First-principles data

[transition-state theory on PBEsol] one molybdenum adatom on a 1×1 commensurate tungsten overlayer two atomic layers thick on Ru(0001) (remark: not checked against measurements; the search for paths was incomplete; probably depends on the cell's size; the added element's arrangement is assumed; the prefactor is assumed, and may be tenfold off): jump rate per path in the next-easiest direction after the easiest at 25 °C = 4.6e+09 s⁻¹, jump rate per path in the next-easiest direction after the easiest at 100 °C = 2.5e+10 s⁻¹, jump rate per path in the next-easiest direction after the easiest at 250 °C = 1.8e+11 s⁻¹, jump rate per path in the next-easiest direction after the easiest at 400 °C = 5.8e+11 s⁻¹
[RPBE//rev-vdW-DF2] cyclo[CH(SiI)CHCHCHCH]* → cyclo[CH(Si)CHCHCHCH]* + I* on the Sc/Si-terminated ScSi(010) surface (axes c < a < b): intrinsic activation energy of the surface step, from the adsorbed reactant = 0.23 eV
[HSE06 on r2SCAN geometries] amorphous Ga-Zn oxide (Ga:Zn = 1:2), O atom (bonded to 1 Ga and 3 Zn; 3.76 Å from the defect) at interstitial H (charge -1; as a hydroxyl; nearest metals Zn at 2.2 Å, Zn at 2.4 Å, Zn at 2.4 Å, Zn at 2.5 Å and Zn at 2.6 Å) (remark: such values missed their lab check; a learned potential made the glass; metals trap two of the electrons, and in HSE06 such forms are almost never as stable as charge +1; includes a lasting rearrangement of the glass): ¹⁷O quadrupolar coupling constant C_Q = 2.69 MHz
[RPBE//r2SCAN+rVV10] initially clean, unterminated 4H-SiC(11-20) after adsorbing 0.9 nm⁻² of S, reaction H2S(g) → S(surface) + H2(g), lateral cell area of 1.07 nm² (remark: r2SCAN+rVV10 missed its lab check on metals): coverage-averaged reaction energy, 0 → this coverage = -0.97 eV
[ωB97M-V//ωB97X-D3(BJ)] oxidative addition Rh(CH2CHCH2)(CO)2(g) + HF(g) → RhH(CH2CHCH2)F(CO)2(g): transmission coefficient κ (Eckart tunneling, highest TS, 100 °C) = 2.1, transmission coefficient κ (Eckart tunneling, highest TS, 200 °C) = 1.6, transmission coefficient κ (Eckart tunneling, highest TS, 300 °C) = 1.3, transmission coefficient κ (Eckart tunneling, highest TS, 400 °C) = 1.2
[r2SCAN+rVV10] α-cristobalite SiO2(101) with 4.9 single silanols per nm², reaction Si-O-H* + SiH3(NiPr2) → Si-O-SiH3* + HNiPr2 (next cycle's ligand exchange; following O-H* + SiCl4 → O-SiCl3* + HCl and then O-SiCl3* + H2O → O-SiCl2(OH)* + HCl and then O-SiCl2(OH)* + H2O → O-SiCl(OH)2* + HCl and then O-SiCl(OH)2* + H2O → O-Si(OH)3* + HCl; the grafted Si is bonded to one O of the surface), 1.63 nm² cell: zero-point energy correction to the adsorption energy before reaction = 0.00 eV, zero-point contribution to the reaction energy, with reactants and products each at infinite separation = 0.01 eV
[DFT-LDA] m-ZrO2 (P21/c) with 6.25% S on the anion sublattice, no external stress, supercell composition Zr32O60S4 (remark: not checked against measurements): total energy relative to the ferroelectric orthorhombic phase (Pca21) = -60.5 meV per formula unit
[DD-RSH-CAM] MgAl2O4 spinel (Fd-3m), Cd on Al's site (remark: a lower state may be missing; this method missed its lab check on levels): zero-phonon line for electron capture in charge state 0 = 6.70 eV, Franck-Condon shift d_FC for capture of an electron by a center of charge 0 = 1.01 eV, avg. phonon energy (e⁻ capture at q = 0) = 80 meV, Huang–Rhys factor (lower bound) for electron capture in the 0 charge state = 12.6, classical energy barrier to non-radiative electron capture by the defect in charge state 0 = 8.02 eV, luminescence peak if a centre of charge 0 captures an electron radiatively = 5.69 eV